Computed values

DFT-PBEsol gives Fe4CoAl (space group P4/mmm) a bulk modulus of 197 GPa.

hybrid DFT (HSE06) gives the (110) surface of Ta4CoAl (space group P4/mcc) (8.8 Å film) a theoretical band gap of 0.00 eV.

DFT-PBEsol predicts that the Y(Nb) defect in NbS (space group P3m1) (1 in 18) has a density of states within about 0.4 eV of the Fermi level of 0.575 states/eV per atom.

DFT (LDA) predicts that Al3In2RhY3 (space group P-62m) (remark: doubtful) has a density of states within about 0.2 eV of the Fermi level of 0.421 states/eV per atom.

r2SCAN-L gives the neutral B(Ir) defect in BBa2Ge2Ir2 (space group C2/m) (28-atom cell) a density of states within about 0.4 eV of the Fermi level of 0.331 states/eV per atom.

MS0 predicts that matlockite-type CeClO (100) (4.0 Å film) has a largest spin moment on one atom of 0.911 μB.

DFT-PBEsol gives InNiSc2 (110) (space group P4/mmm) (4.5 Å film) a density of states within about 0.2 eV of the Fermi level of 0.802 states/eV per atom.

DFT (r2SCAN) predicts that the neutral V(O) defect (site 2 of 4) in CuLa3O6 (space group Cmc21) (40-atom cell) has a net spin moment of the cell of 6 μB and a largest spin moment on one atom of 0.895 μB.

HSE06+D3 gives a free-standing 2D crystal of I2La2Sn (space group P-3m1) (2 layers) a cleavage energy of 0.15 J/m2.

DFT-PBEsol gives CuO7P2Zn (space group C2) a largest spin moment on one atom of 0.654 μB.

DFT (r2SCAN) gives Ag substituting for Ir in IrIn6 (space group P4/mmm) (1 in 4) a density of states within about 0.4 eV of the Fermi level of 0.453 states/eV per atom.

AM05 gives Al4CuNi3 (space group Im-3m) a density of states within about 0.4 eV of the Fermi level of 0.344 states/eV per atom.

DFT (r2SCAN) predicts that Mn substituting for Ta in L12 TaIr3 (space group Pm-3m) (1 in 8) has a lattice constant a of 3.892 Å, a mean distance from the doped site to its 12 nearest neighbours of 2.756 Å and a change in volume per atom of -0.500 %.

DFT (LDA) predicts that a free-standing 2D crystal of Al2S2Se (space group C2/m) (1 layer) has a mean electron effective mass of 0.87 m_e.

HSEsol predicts that BeCN2 (110) (space group I-42d) (5.4 Å film) has a theoretical smallest direct gap of 6.168 eV.

AM05 gives a neutral C vacancy (next to 4 Si) in SiC (space group Amm2) (48-atom cell, C-rich) (remark: doubtful: it includes the strain energy of another functional's geometry) a formation energy of 1.44 eV.

DFT (r2SCAN) predicts that Re substituting for Mn in Heusler Co2MnGa (space group Fm-3m) (25% Re) has a density of states within about 0.4 eV of the Fermi level of 0.558 states/eV per atom, a spin polarisation near the Fermi level of 26.80 %, a net spin moment of the cell of 16.43 μB and a largest spin moment on one atom of 3.251 μB.

optB88-vdW predicts that CdHg2S3 (100) (space group I-4m2) (8.3 Å film) has an electron affinity of 4.75 eV.

DFT-PBEsol gives Co4IrRh2 (100) (space group C2/m) (12.7 Å film) a density of states within about 0.2 eV of the Fermi level of 1.467 states/eV per atom, a spin polarisation near the Fermi level of -24.33 % and a largest spin moment on one atom of 1.871 μB.

hybrid DFT (HSE06) predicts that Al3GaPd2Pt2Zr4 (space group Imm2) has a density of states within about 0.4 eV of the Fermi level of 0.506 states/eV per atom.

hybrid DFT (HSE06) gives the Sc(Y) defect in GeInS4Y (space group P21) (1 in 4) a theoretical widest gap near the Fermi level of 2.321 eV and a theoretical gap between filled and empty levels of 2.321 eV.

DFT-PBEsol predicts that the neutral V(In) defect (site 4 of 4) in Al4As5In4P3 (space group Cm) (32-atom cell, from the pure elements) (remark: doubtful) has a formation energy of 3.67 eV.

DFT-PBEsol predicts that the neutral V(Zr) defect (15-fold site) in NZnZr3 (space group Cmcm) (30-atom cell, from the pure elements) has a formation energy of 3.62 eV.

DFT (r2SCAN) predicts that the Au(Ni) defect in BMg2Ni3 (space group R-3m) (1 in 12) has a density of states within about 0.4 eV of the Fermi level of 0.415 states/eV per atom.